PET-MAD-S 1.6 (machine-learned potential) gives MgZnF4 (Cmmm) (+1.6% uniaxial strain along [010]) a strain energy of 1.542 meV per atom and a uniaxial stress (tension positive) of 2.716 GPa.
TPSS gives AgBa2Sb (#225) (+3% equibiaxial strain in (001)) a strain energy of 12.33 meV per atom and a half-trace of the in-plane stress tensor (compression negative) of 1.801 GPa.
DFT-PBEsol predicts that Ge2Si3C3Sn2 (#160) (+2% equibiaxial strain in (0001)) has a strain energy of 9.490 meV per atom and a half-trace of the in-plane stress tensor (compression negative) of 4.449 GPa.
DFT-PBE gives an isolated sheet of ReWNbS6 (uniaxial strain of +0.5% in the sheet plane, transverse to the shortest primitive vector) a strain energy of 0.262 meV per atom and a σ2D (uniaxial, tensile positive) of 0.594 N/m.
MACE-MPA-0 (machine-learned potential) predicts that silicon dioxide (#56) (under biaxial strain of +1.6% in the (100) plane, other dimensions fixed) has a strain energy of 5.992 meV per atom and a half-trace of the in-plane stress tensor (compression negative) of 4.205 GPa.
PET-OMat-S (machine-learned potential) predicts that NiCoB2 (#31) (-1.5% strain applied along the [100] axis) has a strain energy of 1.524 meV per atom and a uniaxial stress (tension positive) of -4.051 GPa.
SevenNet-0 (machine-learned potential) predicts that rutile germania (#136) (-2% equibiaxial strain in (001)) has a strain energy of 7.462 meV per atom and a half-trace of the in-plane stress tensor (compression negative) of -6.343 GPa.
PET-OMAD-S (machine-learned potential) gives InGa3O6 (R3) (+1.5% uniaxial strain along [0001]) a strain energy of 1.705 meV per atom and a uniaxial stress (tension positive) of 3.451 GPa.
DFT-r2SCAN gives TaScBa2O6 (#25) (-3% strain applied along the [100] axis) a strain energy of 12.33 meV per atom and a uniaxial stress (tension positive) of -9.312 GPa.
PET-MAD-S 1.6 (machine-learned potential) gives cubic LaAlO3 (Pm-3m) (+4.5% biaxial strain in the (111) plane, other dimensions held) a strain energy of 59.93 meV per atom and a half-trace of the in-plane stress tensor (compression negative) of 17.90 GPa.
SevenNet-0+D3(BJ) (machine-learned potential) gives InCuGeSe4 (#82) (+2% equibiaxial strain in (001)) a strain energy of 1.832 meV per atom and a half-trace of the in-plane stress tensor (compression negative) of 0.577 GPa.
EAM (force field) predicts that CuNiCo2 (#160) (+2.4% equibiaxial strain in (10-10)) has a strain energy of 9.676 meV per atom and a half-trace of the in-plane stress tensor (compression negative) of 5.423 GPa.